Calculated properties

- Ti4MoAl3 (Cm), neutral Mo-on-Al antisite (next to 4 Al, 2 Mo and 6 Ti), 32-atom cell: r2SCAN mean radial shift ⟨Δr⟩ of the defect's first neighbours (negative if inward) -0.020 angstrom, largest atomic shift in the host crystal 0.095 angstrom
- Sc10As3Se3 (P31m), neutral V_{Sc} defect (15-fold site), 48-site supercell: r2SCAN mean radial shift ⟨Δr⟩ of the defect's first neighbours (negative if inward) -0.020 angstrom, largest atomic shift in the host crystal 0.125 angstrom
- Sc2Ni12P7 (P-6), neutral Sc vacancy (18-fold site), 42-atom cell: r2SCAN mean radial shift ⟨Δr⟩ of the defect's first neighbours (negative if inward) -0.007 angstrom, largest atomic shift in the host crystal 0.024 angstrom
- Ga8Al3 (C2/m), neutral V_{Ga} defect (site 2 of 4), 44-site supercell: PBEsol mean radial shift ⟨Δr⟩ of the defect's first neighbours (negative if inward) -0.103 angstrom, largest atomic shift in the host crystal 0.230 angstrom
- HfNb2TiO8 (Pmm2), neutral V_{Nb} defect (site 2 of 2), 24-site supercell: r2SCAN mean radial shift ⟨Δr⟩ of the defect's first neighbours (negative if inward) 0.174 angstrom, largest atomic shift in the host crystal 0.370 angstrom
- BaMg2P2 (I4/mmm), neutral Mg_{P} defect, 45-site supercell: r2SCAN mean radial shift ⟨Δr⟩ of the defect's first neighbours (negative if inward) -0.067 angstrom, largest atomic shift in the host crystal 0.284 angstrom
- FrRbSb3 (Fmmm), neutral Sb vacancy (site 1 of 2), 30-atom cell: r2SCAN mean radial shift ⟨Δr⟩ of the defect's first neighbours (negative if inward) 0.178 angstrom, largest atomic shift in the host crystal 0.185 angstrom
- CoPdNi6 (Cmmm), neutral Co_{Ni} defect (site 2 of 3), 32-site supercell: PBEsol mean radial shift ⟨Δr⟩ of the defect's first neighbours (negative if inward) -0.008 angstrom, largest atomic shift in the host crystal 0.011 angstrom